We ran PBE on HfReS2Te2 in Imm2 and found that its formation energy is -0.69 eV/atom.
When Hf2LaNaO6 in P4/mmm is calculated with PBE, the formation energy is -3.18 eV/atom.
We ran SevenNet-0 (machine-learned potential) on Be7HgS6Te2 in P3m1 and found that its formation energy is -0.65 eV/atom.
When Sn2Ge2Se3Te in Pmmm is calculated with PBE, the formation energy is -0.23 eV/atom.